formula & functional & result \\
\hline
orthorhombic Sr$_2$Nb$_2$O$_7$ (010)/cubic VFeSb (110) & r²SCAN+rVV10 & work of separation 1.19 J/m²; shortest distance across 1.87 Å; interface dipole -0.592 eV \\
Mg (0001) on top of ζ-Fe2N-type V$_2$C (110) & r²SCAN+rVV10 & work of separation 2.48 J/m²; work of adhesion (at most twice the metal's surface energy) 1.33 J/m²; contact angle 0 degrees; spacing 1.65 Å \\
cubic CsPbBr$_3$ (110)/cubic BaSnO$_3$ (110), lattice match 2 & r²SCAN+rVV10 & work of separation 0.918 J/m²; shortest distance across 2.47 Å; interface dipole 1.13 eV \\
tetragonal Sn (100)/trigonal Ta$_2$C (01$\bar{1}$1) & r²SCAN+rVV10 & work of separation 2.39 J/m²; shortest distance across 2.43 Å; contact potential -0.495 eV \\